DFT results

- La2 Sn1 Zn5 (Amm2): r²SCAN+rVV10 magnetic moment 0.0 μB/atom
- La2 O1 Y2 (P4/mmm): r²SCAN+rVV10 shear elastic modulus 38 GPa, tensile modulus 94 GPa